Simulation summary

PET-MAD-S 1.6 (machine-learned potential) gives Pb₂ZnSnTe₄ (space group P4/mmm) (at 1.5 GPa) a volume per atom of 30.8 Å3/atom.